When NiMg2O3 [Immm] is calculated with r²SCAN+U, the largest atomic moment is 1.68 μB, the magnetisation is 0.00 T and the lead of parallel spins over the best other order is -47 meV per magnetic atom.
We ran DFT (r2SCAN) on Nb2Si3As [P4mm] and found that its volume is 15.8 Å³ per atom.